Q: What does r2SCAN+U+rVV10 give for Cr2TaO6 [Pna21]?
A: The density is 6.82 g/cm³ and the energy above competing phases is 6 meV/atom.

Q: What does LAK give for KAlSi [Pnma, No. 62]?
A: The density is 2.34 g/cm³ and the energy above competing phases is 100 meV/atom.

Q: What does r2SCAN+rVV10 give for Rb2CuBeCl6 [P21/m]?
A: The density is 2.90 g/cm³, the energy above competing phases is 23 meV/atom and the cohesive energy is 3.47 eV/atom.

Q: What does r2SCAN give for CoNiSi [Pnma]?
A: The density is 7.58 g/cm³, the energy above competing phases is 6 meV/atom, the cohesive energy is 5.10 eV/atom and the states at Fermi level is 0.53 per eV per atom.